First-principles data

Boltzmann equation in r²SCAN predicts that LiMoO2 (space group F-43m) has a wave-like tunneling fraction of the lattice thermal conductivity at 300 K from the Boltzmann transport equation with r2SCAN of 2.96 %, a max/min LTC anisotropy at 300 K (DFT-r2SCAN + BTE) of 1.00, a lowest directional κ$_L$ at 300 K (r2SCAN, phonon BTE) of 12.73 W/m·K, a ⟨Γ/ω⟩ (phonon BTE, r2SCAN, 300 K) of 1.89 % and a Tr(κ$_L$)/3 at 300 K from DFT (r2SCAN) and the Boltzmann transport equation of 12.73 W/m·K.

r²SCANh predicts that N2 Sn1 Zr1 (space group R3m) has a calculated min. direct gap of 2.64 eV, a D$_{calc}$ of 5.97 g/cm^3 and an E$_{hull}$ (compound itself excluded from the hull) of 322 meV per atom.

DFT-PBEsol gives MgAl3 (space group R-3m) a D$_{calc}$ of 2.48 g/cm^3, an E$_{hull}$ (compound itself excluded from the hull) of 36 meV per atom and a total density of states (TDOS) at E$_F$ of 0.42 per eV per atom.

DFT (r2SCAN) gives In1 Mg23 Sr6 (space group Fm$\bar{3}$m) an orientationally averaged coefficient of linear thermal expansion α$_L$ at 300 K from fully quasiharmonic r²SCAN calculations of 19.5 ppm/°C, a percentage of the positive CTE contribution offset by negative-Grüneisen modes at 300 K (r2SCAN) of 11 % and a high-temperature limit of αK_T calculated with r²SCAN of 1.60 MPa/K.

DFT (r2SCAN) predicts that Al1 Ir2 O6 (space group Pnnm) (remark: the magnetic order is undecided) has a total magnetic moment per atom of 0.00 Bohr magnetons per atom.

hybrid DFT (HSE06) predicts that As2 Cd1 P2 Zn1 (space group C222$_1$) has a calculated min. direct gap of 1.37 eV.

LAK predicts that LiY3Se4 (space group I4/mmm) has a total magnetic moment per atom of 0.00 Bohr magnetons per atom.

DFT (r2SCAN) predicts that Ni1 O6 Rh2 Zr1 (space group R3) has a compression modulus of 212 GPa.

DFT (r2SCAN) predicts that Mg1 Mn1 Si1 (space group Pnma) has an enthalpy of formation of -0.22 eV per atom.

r²SCAN+rVV10 gives a Cl6 Sn1 Ti1(01$\bar{1}$5) slab (space group R3) an E$_{surf}$ of 0.28 J m⁻².

DFT (r2SCAN) gives Ba1 Cr2 P2 (space group I4/mmm) a compression modulus of 61 GPa.

hybrid DFT (HSE06) gives Cd1 Nb2 O8 Tl4 (space group C2/m) an enthalpy of formation of -1.69 eV per atom.

DFT (r2SCAN) predicts that an O13 S1 Ti5(100) slab (space group P$\bar{1}$) has an E$_{surf}$ of 0.04 J m⁻².

DFT (r2SCAN) gives Au5 S4 Tl3 (space group R$\bar{3}$m) a shear modulus of 4 GPa and a Young modulus of 12 GPa.

DFT (r2SCAN) predicts that B3 Li3 O12 Te2 (space group Ia$\bar{3}$d) has a total magnetic moment per atom of 0.00 Bohr magnetons per atom.

r²SCANh gives N4 O8 Ta4 Ti1 Zr1 (space group P$\bar{1}$) a static ε$_r$ of 24.7.